crystal, space group, system, functional, remark, result
Ga6As5Sb, No. 25, "Ga_i^0, 24-site supercell, all Δμ = 0 relative to the elemental phases", DFT-HSE06, doubtful: it includes the strain energy of another functional's geometry, E_f 3.06 eV
ZrSn2S6, No. 162, "I_S, 1 in every 18 substituted", r2SCAN+D3(BJ), -, calculated width of the largest electronic gap close to EF 0.941 eV; calculated ε(lowest unoccupied) − ε(highest occupied) 0.000 eV
Ti3VTe8, No. 166, "N_i^0, 24-site supercell, all Δμ = 0 relative to the elemental phases", PET-OMat-S (machine-learned potential), doubtful: it includes the strain energy of another functional's geometry, E_f 0.39 eV
Ag2GeS2Se, No. 36, -, GW (G0W0 from PBEsol), -, calculated minimum direct energy gap 1.189 eV
WMo3 (110), No. 225, thickness t = 8.9 Å, DFT-PBEsol, -, surface energy σ 3.28 J/m2
pyrite-type SiN2, -, "Bi_Si, 1 in every 16 substituted", rVV10, -, net magnetic moment of the simulation cell (spin only) 0.998 μB; highest spin magnetic moment among all atomic sites 0.179 μB
TiPt (110), No. 123, thickness t = 17.7 Å, SCAN+rVV10, -, work function Φ 4.50 eV
ilmenite-type MgTiO3, -, "Si_Mg, 1 in every 8 substituted", DFT-PBEsol, -, substitution energy 2.89 eV